Simulation summary

Within r²SCAN on HSE06 geometries, Re on Si's site in 4H-SiC (space group P63mc) (4H polytype, charge +2, spin 1/2, on the quasi-cubic site of Si, about C1 symmetry, nucleus: Si with 4 C at 1.87 to 1.92 Å, 3.17 Å from the atom with the most spin) (remark: the isotropic part lacks core polarization) is found to have an isotropic part of the ²⁹Si hyperfine tensor of -49.5 MHz and a ²⁹Si anisotropic HFCC A_aniso (A∥ = A_iso + 2A_aniso) of -5.27 MHz.